Simulation summary

Hg5Cu7Rb10Te20 (space group P-4m2, #115), wavelength: 555, thickness: 200
functional: r2SCAN, for the best-conducting or the mean polarisation
energy ħω_pl of the lowest plasma resonance (highest-conductivity or mean polarisation): 1.80 eV

Cd3Sc3CN (space group P3m1, #156)
functional: r2SCAN+rVV10, for the best-conducting or the mean polarisation
remark: above a zero of ε1 at 7.79 eV that is too damped to count
energy ħω_pl of the lowest plasma resonance (highest-conductivity or mean polarisation): 11.62 eV